{"compound": "NiO7P2Zn", "space_group": "P-1", "method": "r2SCAN+U", "energy of formation [eV per atom]": -2.18}
{"compound": "Au8Ga4La", "space_group": "I4/mmm", "method": "r2SCAN", "reflectance (450 nm) [%]": 61, "reflectance (550 nm) [%]": 70, "reflectance (633 nm) [%]": 75, "reflectance (650 nm) [%]": 76}
{"compound": "Cu2Pt9Ta", "space_group": "P4/mmm", "method": "r2SCAN", "plasma frequency [eV]": 4.33, "rms Fermi velocity [×10⁵ m/s]": 3.08, "resistivity times mean free path [×10⁻¹⁶ Ω m²]": 9.25, "lowest plasma frequency [eV]": 3.74, "highest plasma frequency [eV]": 4.59, "resistivity times mean free path along best axis [×10⁻¹⁶ Ω m²]": 8.18}
{"compound": "Ba6InSn2", "space_group": "Immm", "method": "r2SCAN", "mean Bader charge (Ba) [e]": 0.99, "mean Bader charge (In) [e]": -1.98, "mean Bader charge (Sn) [e]": -1.75}
{"compound": "AuNi4S8", "space_group": "F-43m", "method": "r2SCAN", "states at the Fermi level per eV per atom of its element (Ni 3d)": 0.60, "states at the Fermi level per eV per atom of its element (Au 5d)": 0.13, "states at the Fermi level per eV per atom of its element (S 3p)": 0.38}
{"compound": "InO6Sr2V", "space_group": "Fm-3m", "method": "r2SCAN", "mean Bader charge (Sr) [e]": 1.65, "mean Bader charge (In) [e]": 1.99, "mean Bader charge (V) [e]": 2.41, "mean Bader charge (O) [e]": -1.28}
{"compound": "Cu4Ge3SbSr2", "space_group": "P-4m2", "method": "r2SCAN", "width of hyperbolic range [eV]": 0.00, "mean interband ε2 from 800 to 2500 nm": 33}
{"compound": "O11Sr4Zr4", "space_group": "P1", "method": "r2SCAN", "elastic constant (C45) [GPa]": 7.5, "elastic constant (C46) [GPa]": -0.8, "elastic constant (C56) [GPa]": 0.7}